Calculated properties

The reaction O-[C8H11O2Si]* + HfCp(NMe2)3 → O-Hf(C5H5)(NMe2)2* + [C8H11O2Si]NMe2 (HfCp(NMe2)3 = (cyclopentadienyl)tris(dimethylamido)hafnium) at a full inhibitor layer of trimethoxy(phenyl)silane (bound by SiPh(OMe)3 + H* → SiC8H11O2* + CH4O; 2.1 per nm²) on amorphous SiO2 with 4.1 OH per nm² (1.45 nm² cell, gas at 10 Pa) was studied in transition-state theory on optB88-vdW//r2SCAN+rVV10 (remark: not checked against measurements; one patch of a glass that a learned potential made; the slab has a lower form; with estimated vibrations), where its log10 of the rate constant of the reaction from the adsorbed state in s⁻¹ (250 °C) equals -16.1.
Within transition-state theory on optB88-vdW//r2SCAN+rVV10, the reaction F* + aniline → NHPh* + HF on amorphous Si3N4 with F and NH surface densities of 4.3 and 4.3 nm⁻², respectively (1.16 nm² cell, gas at 10 Pa) (remark: r2SCAN+rVV10 missed its lab check on sticking probabilities; its edge-sharing tetrahedra may be unusually reactive; one patch of a glass that a learned potential made; the slab has a lower form; with estimated vibrations) is found to have a log10 of the rate constant of the reaction from the adsorbed state in s⁻¹ (250 °C) of -1.2.